DFT results

Formula & Symmetry & Method & Remark & Result \\
\hline
CsAuBr₂F & I4/mmm & r2SCAN shifted to the HSE06 gap with spin–orbit coupling & - & photon energy at which the direct absorption coefficient reaches 10 μm⁻¹ 0.39 eV; maximum theoretical PV efficiency for a 0.5-micrometer-thick absorber (direct absorption only) 8.4 % \\
Rb$_{2}$LiGdF$_{6}$ (rubidium lithium gadolinium fluoride) & Fm$\bar{3}$m & r2SCAN meta-GGA & - & ΔH$_{f}$ -3.5 eV/atom \\
cesium lutetium copper telluride (CsLuCuTe₃) & P2₁/m & r2SCAN+rVV10 & - & electronic DOS at the Fermi energy 0.40 per eV per atom \\
Cr$_{4}$SnSe$_{8}$ (chromium tin selenide) & F$\bar{4}$3m & r2SCAN meta-GGA & metallic, and in good metals electrons carry most of the heat & K/μ 2.13; longitudinal sound velocity v$_{L}$ 3.99 km s⁻¹; speed of sound (transverse waves) 2.15 km s⁻¹; average acoustic velocity 2.40 km s⁻¹; T$_{Debye}$ 250 K; κ$_{L}$,min 0.56 W/m-K \\